First-principles data

compound  space group  method  result
tetragonal AlIrTeO6  P4_2nm  HSE06  volume 10.3 Å³ per atom
tetragonal VMoO5  P4/n  r²SCAN+U  density 4.01 g/cm3; energy above the convex hull of competing phases 19 meV atom⁻¹
monoclinic Sr3LaBi3  Cc  derived from AMSET without the carriers' screening of phonons (r²SCAN's bands fitted to HSE06's, with spin-orbit coupling), and from the phonons' Boltzmann equation (r²SCAN+rVV10)  dimensionless figure of merit at 600 K, optimised over electron concentration, with the phonon thermal conductivity scaled from 300 K 0.63
Th2Hf2P2O5  I4/mmm  r²SCAN  shear modulus of elasticity 63 GPa; E 167 GPa